DFT results

Crystal, System, Functional, Remark, Result
Al-for-Nb substitution in amorphous Ni60Nb40, "sample mean, one value per site", RPBE on r²SCAN geometries, not checked against measurements; a learned potential made the glass; only 2 sites gave a value; sites were chosen for an easy hop of the host's atom, binding energy to a neighbouring Nb vacancy (positive if they attract) -0.05 eV; barrier to hop into a neighbouring Nb vacancy 0.46 eV
Rh-for-Nb substitution in amorphous NbN, "sample mean, one value per site", PBEsol on r²SCAN geometries, not checked against measurements; a learned potential made the glass; sites were chosen for an easy hop of the host's atom, binding energy to a neighbouring Nb vacancy (positive if they attract) -0.08 eV